First-principles data

Compound	System	Functional	Remark	Result
amorphous InGaZnO4 of low density (5.53 g/cm³)	O atom (of those within 4 Å) whose 1s level changes most at an O vacancy (charge 0)	r²SCAN	such values missed their lab check; a learned potential made the glass; some sites may ionize in a larger cell; some sites include a lasting rearrangement of the glass	¹⁷O C_Q magnitude (mean of 31 sites) 4.35 MHz; smallest absolute ¹⁷O NQCC (C_Q) of 31 oxygen sites 2.08 MHz; ¹⁷O C_Q magnitude (max of 31 sites) 6.20 MHz; 1σ variation over 31 sites in the unsigned ¹⁷O NMR quadrupolar coupling C_Q 0.96 MHz; 5-site mean of the magnitude of C_Q = eQV_zz/h for O-17 bound to 2 Ga and 1 Zn 4.96 MHz; 4-site mean of the magnitude of C_Q = eQV_zz/h for O-17 bound to 2 In and 1 Ga 4.69 MHz
amorphous multicomponent oxide with In, Ga and Zn cations in a mole ratio of 1:3:6	O atom (of those within 4 Å) whose 1s level changes most at interstitial H (charge -1)	r²SCAN	such values missed their lab check; a learned potential made the glass; some sites include a lasting rearrangement of the glass; most sites probably have a lower form	¹⁷O C_Q magnitude (mean of 16 sites) 3.86 MHz; smallest absolute ¹⁷O NQCC (C_Q) of 16 oxygen sites 2.24 MHz; ¹⁷O C_Q magnitude (max of 16 sites) 5.48 MHz; 1σ variation over 16 sites in the unsigned ¹⁷O NMR quadrupolar coupling C_Q 1.04 MHz; 3-site mean of the magnitude of C_Q = eQV_zz/h for O-17 bound to 2 Ga and 1 Zn 4.77 MHz; 5-site mean of the magnitude of C_Q = eQV_zz/h for O-17 bound to 1 Ga and 2 Zn 3.94 MHz
amorphous indium gallium oxide with an atomic In:Ga ratio of 3:1	hydroxyl's O at an O vacancy holding two H (charge +2)	LAK on r2SCAN geometries	such values missed their lab check; a learned potential made the glass; some sites include a lasting rearrangement of the glass	¹⁷O C_Q magnitude (mean of 4 sites) 5.50 MHz; smallest absolute ¹⁷O NQCC (C_Q) of 4 oxygen sites 4.76 MHz; ¹⁷O C_Q magnitude (max of 4 sites) 6.54 MHz; 1σ variation over 4 sites in the unsigned ¹⁷O NMR quadrupolar coupling C_Q 0.77 MHz